The reaction GaCl2* → GaCl* + Cl* (decomposition of an adsorbed fragment; the group's Cl moves to a surface N atom that is two bonds from its site, and its Ga atom bonds to a surface Ga atom that is three or more bonds from its site) at two bonded surface atoms (Ga-H and N-GaCl2) on otherwise uncovered (10-10) surface of GaN (1.32 nm² simulation cell) was studied in r2SCAN+rVV10 (remark: the surface rearranged as it relaxed), where its new Cl-N bond length in the product equals 1.77 Å and its Ga-Ga bond length of the newly formed bond in the product equals 2.47 Å.

Within harmonic transition-state theory on r2SCAN+rVV10//rev-vdW-DF2, the dissociation of adsorbed SiI₄ into adsorbed SiI₃ and I on Mo/Si-terminated tetragonal MoSi₂(110) (remark: the same calculation in rev-vdW-DF2 missed its lab check on barriers; the barrier may be too low, as DFT didn't follow the whole path) is found to have a log10(k_f/s⁻¹) at 200 °C of 9.2, a log10(k_f/s⁻¹) at 300 °C of 9.8, a log10(k_f/s⁻¹) at 400 °C of 10.2, a log10 of the reverse rate constant in s⁻¹ at 300 °C, per site at unit coverages of 1.7 and a log10 γ at 300 °C, γ = reaction probability per gas-surface collision of 0.0.